{"formula": "polar orthorhombic (Pca21) ZrO2 with Mg on 6.25% of the cation sites and Mo on 6.25% of the cation sites", "case": "stress-free, one quasi-random Zr28Mg2Mo2O64 cell, single domain, axis 1 the long one and 3 along the polarization as counted from fluorite", "xc": "r2SCAN+rVV10", "clamped-ion piezoelectric constant e33 [C/m²]": 0.63, "internal-strain part of the piezoelectric constant e33 [C/m²]": -2.59, "clamped-ion elastic constant C33 [GPa]": 424}
{"formula": "Pca21-phase Hf0.5Zr0.5O2 with calcium on 3.12% of its cation sites, 1.56% of its O sites vacant to compensate and a further 1.56% vacant without compensation", "case": "zero stress, single Zr16Hf15CaO62 SQS, single domain, axis 1 ∥ long axis, axis 3 ∥ P (fluorite reference)", "xc": "r2SCAN+rVV10", "clamped-ion piezoelectric constant e33 [C/m²]": 0.60, "internal-strain part of the piezoelectric constant e33 [C/m²]": -1.72, "clamped-ion elastic constant C33 [GPa]": 430}
{"formula": "wurtzite-type ZnO containing Ce at 4.17% of cation sites and charge-balancing cation vacancies at 4.17% of cation sites", "case": "zero pressure, one Zn44Ce2O48 SQS, single-domain state", "xc": "r2SCAN+rVV10", "clamped-ion piezoelectric constant e33 [C/m²]": -0.67, "internal-strain part of the piezoelectric constant e33 [C/m²]": 1.82, "clamped-ion elastic constant C33 [GPa]": 311}